Calculated properties

formula & symmetry & theory & result \\
\hline
Al1 Ga6 In1 N8 & Cm, monoclinic & r2SCAN meta-GGA & average distance from In to its 4 nearest neighbors 2.111 angstrom; average distance from Al to its 4 nearest neighbors 1.907 angstrom \\
Al4In2P3As3 & Cm & r2SCAN meta-GGA & average distance from In to its 4 nearest neighbors 2.564 angstrom; average distance from Al to its 4 nearest neighbors 2.432 angstrom \\
Al1 As1 Ga2 In1 P3 & Pm, monoclinic & GGA-PBEsol & average distance from In to its 4 nearest neighbors 2.515 angstrom; average distance from Al to its 4 nearest neighbors 2.415 angstrom \\
Al3 Ga2 In1 S2 Se4 & Cm, monoclinic & PBE+D3(BJ) & average distance from In to its 4 nearest neighbors 2.625 angstrom; average distance from Al to its 4 nearest neighbors 2.450 angstrom \\
InGa4As3Sb2 & Cm & GGA-PBE & average distance from In to its 4 nearest neighbors 2.678 angstrom; average distance from Ga to its 4 nearest neighbors 2.594 angstrom \\